Simulation summary

formula; space group; functional; result
Ca3MgPt3; Cmcm; r2SCAN; "interband ε2 (3 eV) 10; interband ε2 (5 eV) 5.5"
Al3Si; Pm-3m; r2SCAN; "permittivity at 633 nm (ε1) -51; permittivity at 633 nm (ε2) 38"
Cs2TlBiF6; Fm-3m; r2SCAN; "mean Bader charge (Cs) 0.92 e; mean Bader charge (Tl) 0.88 e; mean Bader charge (Bi) 2.19 e; mean Bader charge (F) -0.82 e"
alpha-CuMoO4; P-1; r2SCAN; "nearest neighbours (Mo–O) 1.71 Å; nearest neighbours (Cu–O) 1.90 Å"